{"compound": "La₃In₅O₁₂", "space_group": "Ia3̄d, cubic", "system": "for T = 300 K", "method": "r2SCAN", "frequency below which heat is carried in 100 nm grains (50%) [cm-1]": 50, "frequency below which heat is carried in 100 nm grains (90%) [cm-1]": 151}
{"compound": "Zn₄P₆N₁₂Te", "space_group": "I4̄3m, cubic", "system": "for T = 300 K", "method": "r2SCAN", "frequency below which heat is carried in 100 nm grains (50%) [cm-1]": 131, "frequency below which heat is carried in 100 nm grains (90%) [cm-1]": 453}
{"compound": "KCr(SO4)2", "space_group": "P-3", "system": "at 300 K", "method": "r2SCAN+U", "frequency below which heat is carried in 100 nm grains (50%) [cm-1]": 93}
{"compound": "moganite-type AlPO4", "space_group": "P2/c", "system": "at 600 K", "method": "r2SCAN", "frequency below which heat is carried in 100 nm grains (90%) [cm-1]": 370}